## ordered Mg2Ge0.5Sn0.5 (space group R-3m)
SOGGA11-X results
calculated smallest direct gap: 2.147 eV

## 4H-tin disulfide, +4.5% biaxial strain in the (0001) plane, other dimensions held
GW (G₀W₀@PBE) results
calculated smallest direct gap: 1.826 eV
observed: unstrained SnS2 (CdI2 type (C6), P-3m1): smallest direct gap 2.88 eV (direct transition, optical absorption)

## HgZnCdSe3 (space group Cc), +2% uniaxial strain along [010], other dimensions held
HSE results
calculated smallest direct gap: 1.026 eV
E(ε) − E(0): 2.884 meV per atom
uniaxial stress σ (positive in tension): 1.691 GPa

## Rb2SrMgBi2 (space group P-4m2)
PBE0 results
calculated smallest direct gap: 1.617 eV
Hill-averaged shear modulus GH: 9.66 GPa
VRH Young's modulus: 24.50 GPa
C11: 34.60 GPa
C12: 9.83 GPa
C13: 10.61 GPa